Computed values

| formula | symmetry | case | method | theoretical minimum direct energy gap [eV] |
|---|---|---|---|---|
| Cs2KRbAu4Se4 | Imm2 | uniaxial strain ε = +2% along [100] | HSE06 | 2.893 |